Simulation summary

aqueous oxidation of the Si-H bond of Si(OSiH3)3-H (a cluster model of silicon's native oxide) by H2O2 with F⁻, stepwise oxidation by 1 molar preassociated etchant with 3 added explicit waters by ωB97M-V/C-PCM//B3LYP-D4 (remark: this method missed its lab check; probably too high, as this functional overestimates saddles with a long O-O bond) -> Gibbs energy of the second transition state relative to the separated reactants (H-O forms, Si-H breaks, O-O breaks and 2 H transfers, 25 °C) 111.2 kJ/mol
Mo(CH₃C(O)CC(CH₃)O) fragment adsorbed on the (110) surface of molybdenum by optB88-vdW//rev-vdW-DF2 (remark: the same calculation in rev-vdW-DF2 missed its lab check) -> formation energy (against Mo(s), CH4(g), H2O(g) and H2(g)) 3.62 eV
TS1 (Ga(OH)₂(H₂O)-SbH₂ + HCl, Ga–Sb cleavage, GaSb cluster model, aq.), 3 further explicit waters, etchant at 1 mol/L, its parts already together, a path on which the metal first binds the new group; at this point: Ga-Cl forms by B3LYP-D4/C-PCM -> Ga-Sb distance (bond to the leaving group) 2.611 Å, magnitude of the imaginary frequency 46 cm-1, Ga-Cl distance (forming bond) 3.104 Å, angle between the forming bond and the bond to the leaving group 89 degrees
α-aluminium oxide, indium replacing aluminum (In_Al), charge -1, spin 1/2, about C3 symmetry, nucleus: O with 3 Al at 1.80 to 1.90 Å and 1 In at 2.10 Å, 2.1 Å from the atom with the most spin, mean of 3 alike by HSE (remark: this charge is never the stable one) -> principal ¹⁷O hyperfine value (smallest in size) -133 MHz, principal ¹⁷O hyperfine value (middle in size) -133 MHz, principal ¹⁷O hyperfine value (largest in size) -181 MHz, core-polarization part of the isotropic ¹⁷O hyperfine coupling 10.9 MHz
wurtzite GaN with Li on 16.7% of the cation sites and Nb on 16.7% of the cation sites, stress-free, one quasi-random Ga32Li8Nb8N48 cell by r2SCAN+rVV10 (remark: not checked against measurements; the gap is narrow, which makes responses unsure) -> static permittivity perpendicular to c (at fixed strain) 13.12, static permittivity along c (at fixed strain) 18.20
gaseous ReI3, name: rhenium triiodide by r2SCAN-D4//ωB97X-D3(BJ) (remark: not checked against measurements; probably a little low, as the bonds to iodine come out too short) -> vertical electron affinity 2.23 eV, anion vertical detachment energy 2.90 eV
(111) surface of iridium with 25% of its fcc hollows occupied by oxygen in a 2×2 superstructure, surface Ir atom (bonded to 9 Ir, and to N of the adsorbate; 1.1 Å below the adsorbate-free surface's top heavy atom) beside intact adsorbed HNMe2, areal coverage of 0.98 per square nanometer by r2SCAN ΔSCF on r2SCAN+rVV10 geometries (remark: its lab check passed, but had no case like this) -> core-level Ir 4f7/2 binding energy (from the Fermi level, calibrated to one measured line) 60.48 eV, core-level Ir 4f7/2 binding-energy shift (relative to the substrate's own line) -0.33 eV, initial-state part of the Ir 4f7/2 shift (relative to the substrate's own line) -0.44 eV, final-state (screening) part of the Ir 4f7/2 shift (relative to the substrate's own line) 0.11 eV
dissociative electron attachment to gas-phase InF₂Cl yielding InFCl⁻ + F by PBE0-D3(BJ)//ωB97X-D3(BJ) (remark: not checked against measurements) -> thermochemical threshold energy at 0 K 1.10 eV
ZrIn2 (space group I41/amd), r2SCAN structure by HSE06 + Boltzmann transport with a constant mean free path (remark: the same calculation in r2SCAN missed its lab check) -> apparent carrier density from the size of the mean Hall coefficient at 295 K 2.56 ×10²² cm⁻³, Hall mobility at 295 K per nm of mean free path 0.975 cm²/(V s)
amorphous InGaZn₄O₇ capped with amorphous Al₂O₃, O atom (bonded to 2 Al at 1.81 to 1.92 Å and 2 Zn at 1.99 to 2.08 Å; 3.0 Å from the defect's centre; 0.2 Å into the amorphous Al2O3 from the interface) at C on O's site with added H (charge -1; 1.6 Å into the amorphous InGaZn4O7 from the interface) in a stack by r2SCAN ΔSCF on HSE06 geometries (remark: atoms' shifts narrowly missed their lab check; one small model of the interface; a lower structure may be missing) -> core-level O 1s binding-energy shift (relative to the same atom without the defect) -0.28 eV
dissociative electron ionisation of an isolated NBr₃ molecule giving neutral NBr₂, Br⁺ and 2 outgoing electrons by ωB97M-V//ωB97X-D3(BJ) (remark: not checked against measurements) -> thermochemical threshold energy at 0 K 12.82 eV
Al(CH₃)F₂(ads) → AlF₂(ads) + CH₃(ads) on W(110) by rev-vdW-DF2 (remark: this method puts whole depositions too far uphill) -> reaction energy (each species adsorbed separately) -0.36 eV
molecularly adsorbed 1,3-cyclohexadiene on Rh (111), 1.01 nm² cell, chd: 1,3-cyclohexadiene by optB88-vdW//rev-vdW-DF2 (remark: not checked against measurements; a forced packing, past saturation) -> mean adsorption energy per adsorbate (negative if bound) (4.0 per nm²) -1.02 eV
β-Ga2O3 (C2/m) with S on 2.78% of the O sites (1.6×10²¹ cm⁻³), periodic array of neutral dopants, site beside 3 Ga (1 of them tetrahedral), at the undoped r2SCAN lattice, no spin-orbit coupling by HSE06 on r2SCAN geometries (remark: not checked against measurements) -> dopant scattering potential for electrons (rms matrix element times cell volume, between states 0.67 Å⁻¹ apart and 1.21 eV from the band edge) 14 eV Å³
[AsO₂(HO₂)₂(OH)]2- in aqueous media, trigonal bipyramidal, singlet, ligand bound by 2 O, protonated at O ×2; ligand, in any protonation state: peroxide by B3LYP-D4/C-PCM with 12 explicit outer waters (remark: a structure keeps a stray imaginary mode) -> mean bond length from As to the ligand's O 1.965 Å, mean bond length from As to oxo 1.694 Å, mean bond length from As to hydroxide 1.770 Å, number of hydrogen bonds donated to the outer waters 2, number of hydrogen bonds accepted from the outer waters 9
H₂S on α-cristobalite SiO₂(101) with 4.9 single silanols per nm², molecular adsorption, coverage 0.61 nm⁻² by RPA@PBEsol//r2SCAN+rVV10 (remark: the same calculation in CCSD(T)-corrected RPA+rSE missed its lab check) -> adsorption energy (negative if bound) -0.31 eV
amorphous multicomponent oxide with In, Ga and Zn cations in a mole ratio of 2:1:1, Ga atom (bonded to 4 O; 2.33 Å from the defect) at interstitial H (charge -1; as a hydroxyl; nearest metals Ga at 2.3 Å, Zn at 2.5 Å, In at 2.7 Å, In at 2.8 Å and Zn at 2.8 Å) by r²SCAN (remark: such values missed their lab check; a learned potential made the glass; it may ionize in a larger cell; metals trap two of the electrons, and in HSE06 such forms are almost never as stable as charge +1; includes a lasting rearrangement of the glass) -> quadrupole coupling C_Q of ⁷¹Ga 22.7 MHz, field-gradient asymmetry η 0.09
gas-phase reaction In(thd) → In + thd, thd: 2,2,6,6-tetramethyl-3,5-heptanedionato by a collision-limit estimate on ωB97M-V//PBE0-D3(BJ) (remark: not checked against measurements; spin-orbit coupling is treated only roughly) -> log10 of an upper bound on the high-pressure rate constant in s⁻¹ (200 °C) -24.2, log10 of an upper bound on the high-pressure rate constant in s⁻¹ (300 °C) -16.9, log10 of an upper bound on the high-pressure rate constant in s⁻¹ (400 °C) -11.7
NF3 adsorbed on Si(100)-(2×1), with one OH and one H on each dimer, and every OH on the same side of the row, coverage 0.85 per nm², intact by r2SCAN+rVV10 (remark: at best metastable, as a reacted form is lower in r2SCAN+rVV10) -> net Bader charge on the adsorbate -0.03 e, vacuum level shift on adsorption 0.01 eV
the reaction CH3CH(CH3)O* → CH3C(CH3)O* + H* on N/Ti-terminated TiN(100) by harmonic transition-state theory on rev-vdW-DF2 (remark: this method missed its lab check on barriers) -> log10 of the forward rate constant in s⁻¹ (200 °C) 0.1, log10 of the forward rate constant in s⁻¹ (300 °C) 2.3, log10 of the forward rate constant in s⁻¹ (400 °C) 3.9, log10 of the backward rate constant in s⁻¹ (300 °C, per site at unit coverages) 13.1
HfF4(100) with one added HfF4 unit, reaction Hf* + 4 F* + 4 Sn(acac)2(g) → Hf(acac)4(g) + 4 SnF(acac)(g) at the added Hf atom (originally bonded to 6 F), 1.52 nm² cell by HSE06-D3(BJ)//r2SCAN+rVV10 (remark: r2SCAN+rVV10 missed its lab check on which materials etch) -> overall reaction energy per atom removed 0.83 eV
gaseous GeBrI3, name: bromotriiodogermane by r2SCAN-D4//ωB97X-D3(BJ) (remark: not checked against measurements) -> adiabatic ionization energy (the cation is rearranged) 9.07 eV, adiabatic electron affinity 2.80 eV
SiH₄ adsorbate on the silicon-terminated (111) face of TiSi₂ in the C54 structure by rev-vdW-DF2 (remark: this method missed its lab check on binding energies; a pose with a barely broken bond is lower; some starts fell apart, so it may be short-lived) -> harmonic free energy of adsorption at 10 Pa (200 °C) 0.71 eV, harmonic free energy of adsorption at 10 Pa (300 °C) 0.89 eV, harmonic free energy of adsorption at 10 Pa (400 °C) 1.06 eV
H-terminated GaN(0001) apart from the reaction site, reaction In(CH3)3(g) + NH2* → NH(In(CH3)2)* + CH4(g) (exchange with a surface group; the two bonds swap partners) at a surface Ga atom, H coverage of 3/4 monolayer, adjacent Ga-H group, surface supercell of 1.05 nm² by ωB97M-V//r2SCAN+rVV10 (remark: not checked against measurements; a higher saddle may lie on the way; the saddle covers only a later part of the step; the surface rearranged as it relaxed) -> activation barrier (from an intermediate) 2.00 eV, transition-state energy (relative to the separated reactants) -0.86 eV, reverse barrier (from an intermediate) 0.77 eV, overall barrier (largest rise from any state to a later one, desorption included) 2.00 eV